First-principles data

According to DFT (r2SCAN), a (110)-oriented surface of nickel metasilicate (C2/c) has a surface energy of 1.04 J/m2.
At the r2SCAN+rVV10 level, the (041) surface of RbGdCdSe3 (Cmcm) shows a surface energy of 0.49 J/m2.
At the DFT (r2SCAN) level, a (102)-oriented surface of Ga1 Pt2 Sr3 (Pnma) shows a surface energy of 0.57 J/m2.
At the DFT (r2SCAN) level, a (10-12)-oriented surface of hexagonal titanium diboride shows a surface energy of 3.91 J/m2.
At the r2SCAN+rVV10 level, a (0001)-oriented surface of lithium borocarbide (P63/mmc) (remark: may be polar) shows a surface energy of 2.25 J/m2.
At the DFT (r2SCAN) level, the (11-20) surface of Mn4Co3 (R-3) shows a surface energy of 2.49 J/m2.
According to r2SCAN+rVV10, a (101)-oriented surface of Ca2 Cd1 Se5 Zn2 (I-4m2) has a surface energy of 0.57 J/m2.
At the r2SCAN+rVV10 level, a (110)-oriented surface of Cd1 Pt2 Sb1 (Pbcm) shows a surface energy of 1.22 J/m2.